Y2Cu4Ga3Ge (space group P-4m2) was studied in DFT (r2SCAN), where its computed band gap equals 0.00 eV.

Within hybrid DFT (HSE06), Ba₄PdO₆ (space group R-3c) is found to have a computed band gap of 2.90 eV.

Within hybrid DFT (HSE06), KNaMnO₂ (space group Cccm) is found to have a computed band gap of 2.65 eV.

Tl₂IBr₃ (space group Ibam) was studied in hybrid DFT (HSE06), where its computed band gap equals 2.41 eV.